First-principles data

[WC] Na2CuSnCl6 (space group R3), at 0.5 GPa: calculated E_gap = 0.00 eV
[GGA-PBEsol] SnGa3Mg4Sr4 (space group Pm): density of states N(E) averaged over approximately EF ± 0.4 eV = 0.613 states/eV per atom
[AM05] AlMg3Ba4 (space group P4/mmm): calculated E_gap = 0.00 eV
[DFT-LDA] Ni3Ru (space group Pm-3m): ν_VRH = 0.318, aggregate compressional wave velocity VP = 6.429 km/s, transverse acoustic velocity vT in polycrystalline form = 3.321 km/s, θD from the mean sound velocity = 500.5 K
[GGA-PBEsol] BeCaAsH (space group P3m1): bulk modulus = 68 GPa
[MACE-MPA-0 (machine-learned potential)] CsCl-type AlRu, (110) plane strained biaxially by -1.6%: elastic strain energy = 9.211 meV atom⁻¹, average in-plane normal stress (+ tensile, − compressive) = -7.036 GPa
[HSE06+D3] ZrTiSnS6 (space group R3), +2% biaxial strain in the (0001) plane: calculated direct gap Eg,dir = 1.700 eV, elastic strain energy = 7.770 meV atom⁻¹, average in-plane normal stress (+ tensile, − compressive) = 2.916 GPa
[HSEsol] Co2MnCrZr2 (space group Cmcm), (100) plane strained biaxially by +1.5%: net magnetic moment μ = 1.15 μB/atom
[EAM (force field)] Fe3Pt2Pd3 (space group R-3m) (remark: not the ground state): min. optical phonon freq. at Γ (imag. as negative) = 72.69 cm^-1
[GGA-PBEsol] BiBeNa (space group P4/nmm): heat of formation = 0.00 eV per atom
[GFN1-xTB (tight binding)] Mo3TaS8 (space group Imm2), at p = 3 GPa: density of states N(E) averaged over approximately EF ± 0.4 eV = 0.340 states/eV per atom
[r2SCAN meta-GGA] HfZrS3 (space group C2/m): lattice parameter along the a axis = 6.258 Å, cell length b = 10.81 Å, c-axis length = 6.314 Å, density ρ = 6.043 g/cm3, nearest-neighbor distance averaged over all atoms = 2.521 Å, angle between the a and c axes of the conventional cell = 109.7 degrees
[GGA-PBEsol] Ni4Pd3Pt (space group I4/mmm): density of states N(E) averaged over approximately EF ± 0.2 eV = 1.570 states/eV per atom, spin polarisation in the vicinity of the Fermi level = -68.61 %, G_VRH = 88.99 GPa, Young's modulus (Voigt–Reuss–Hill average) = 235.3 GPa, c11 = 309.6 GPa, c12 = 169.3 GPa
[HSE06 hybrid DFT] AlCdCuSe3 (space group Cm): average volume per atom = 24.0 A^3/atom
[HSE06 hybrid DFT] Tb3TlRb2S6 (space group C2/m), at p = 1 GPa: net magnetic moment μ = 1.50 μB/atom
[GGA-PBEsol] Fe3Se4 (space group C2/m), -1% uniaxial strain along [100]: distance from iron to the furthest atom in its first coordination sphere = 3.002 Å, mean strain normal to the load axis = 0.146 %
[SevenNet-0 (machine-learned potential)] SnGa3Ag2Zr2 (space group Fmmm) (remark: doubtful: it relaxed to a cell whose proportions differ from the given one's by over 8%; without LO-TO splitting): top zone-centre optical mode = 204 cm^-1
[PET-MAD-S 1.6 (machine-learned potential)] Hf3CdHg2Ga6 (space group C2/m), at 12 GPa: average volume per atom = 16.3 A^3/atom
[r2SCAN meta-GGA] ordered Cd0.4Hg0.6S (space group R3m), ε_[1-100] = +2.4%, uniaxial: elastic strain energy = 2.056 meV atom⁻¹, σ_uniaxial (tensile > 0) = 1.136 GPa
[HSE06 hybrid DFT] SnCu4Mg3 (space group I4/mmm): heat of formation = -0.11 eV per atom
[r2SCAN meta-GGA] CaSe (space group Pm-3m): average volume per atom = 24.1 A^3/atom
[PBEsol+SOC] Co2Pd3 (space group Cmmm): net magnetic moment μ = 0.95 μB/atom
[optPBE-vdW] Ga3In4P5Sb2 (space group R3m): density of states N(E) averaged over approximately EF ± 0.4 eV = 0.408 states/eV per atom
[HISS] Ni5Co7 (space group Pmm2), ε_[001] = +2%, uniaxial: density of states N(E) averaged over approximately EF ± 0.4 eV = 0.253 states/eV per atom, spin polarisation in the vicinity of the Fermi level = -14.70 %, maximum site-projected spin moment = 2.312 Bohr magnetons
[HSE06 hybrid DFT] Mn2Ag2NiO6 (space group R3), at p = 6 GPa: calculated E_gap = 2.95 eV
[HSE06 hybrid DFT] CsRbAgAs (space group P21/m): average distance from the As site to its 2 nearest neighbors = 2.548 Å
[HSE06 hybrid DFT] Sn4CuAuPd4 (space group Pm): heat of formation = -0.48 eV per atom
[HSE06 hybrid DFT] AuInSnTe4 (space group I-4), on the lattice of AgInSnTe4: average electron effective mass = 0.09 mₑ
[MACE-MPA-0 (machine-learned potential)] BaCaCu4O6 (space group Pmm2): average volume per atom = 14.2 A^3/atom
[GGA-PBEsol] Nb6Fe7 (space group R-3m), at 2 GPa: net magnetic moment μ = 0.52 μB/atom
[OFR2] Hf2SnS2Se4 (space group P3m1), at 2 GPa: average electron effective mass = 0.43 mₑ
[r2SCAN-L] C6H16I2N2Pd (space group C2/c) (remark: doubtful): directional harmonic mean hole mass ⟨1/mh*⟩⁻¹ = 2.700 mₑ